Simulation summary

| Compound | System | Theory | Remark | Maxwellian electron-impact ionization rate coefficient at T$_{e}$ = 2 eV [m³/s] | Maxwellian electron-impact ionization rate coefficient at T$_{e}$ = 3 eV [m³/s] | Maxwellian electron-impact ionization rate coefficient at T$_{e}$ = 5 eV [m³/s] | Maxwellian electron-impact ionization rate coefficient at T$_{e}$ = 10 eV [m³/s] |
|---|---|---|---|---|---|---|---|
| gaseous In(SiMe3)Cl2 | name: dichloro(trimethylsilyl)indium | binary-encounter-Bethe (BEB) theory on Hartree-Fock orbitals with an ωB97M-V threshold | not checked against measurements | 4.3e-16 | 3.9e-15 | 2.7e-14 | 1.5e-13 |
| gaseous Hf(OMe)4(PH3) | name: tetramethoxo(phosphine)hafnium | binary-encounter-Bethe (BEB) theory on Hartree-Fock orbitals with an ωB97M-V threshold | not checked against measurements; Hartree-Fock's electronic state may differ from DFT's | 4.4e-16 | 3.9e-15 | 2.8e-14 | 1.6e-13 |
| gaseous BCl2(OSiH3) | name: dichloro(siloxy)borane | binary-encounter-Bethe (BEB) theory on Hartree-Fock orbitals with an ωB97M-V threshold | not checked against measurements | 1.4e-16 | 1.6e-15 | 1.3e-14 | 7.8e-14 |
| gaseous PHEt | name: ethylhydridophosphorus | binary-encounter-Bethe (BEB) theory on Hartree-Fock orbitals with an ωB97M-V threshold | not checked against measurements | 3.7e-16 | 2.6e-15 | 1.5e-14 | 7.2e-14 |
| gaseous AlH(OtBu) | name: (tert-butoxo)hydridoaluminium | binary-encounter-Bethe (BEB) theory on Hartree-Fock orbitals with an ωB97M-V threshold | not checked against measurements | 6.7e-16 | 3.9e-15 | 2.2e-14 | 1.1e-13 |
| gaseous InMe3(SMe2) | name: (dimethyl sulfide)trimethylindium | binary-encounter-Bethe (BEB) theory on Hartree-Fock orbitals with an ωB97M-V threshold | not checked against measurements | 8.7e-16 | 5.8e-15 | 3.4e-14 | 1.6e-13 |
| gaseous TiBr4 | name: titanium tetrabromide | binary-encounter-Bethe (BEB) theory on Hartree-Fock orbitals with an ωB97M-V threshold | not checked against measurements; Hartree-Fock's electronic state may differ from DFT's | 4.4e-16 | 4e-15 | 2.7e-14 | 1.4e-13 |
| gaseous TiCpBr2 | name: dibromo(cyclopentadienyl)titanium | binary-encounter-Bethe (BEB) theory on Hartree-Fock orbitals with an ωB97M-V threshold | not checked against measurements; Hartree-Fock's electronic state may differ from DFT's | 9.3e-16 | 6.3e-15 | 3.6e-14 | 1.7e-13 |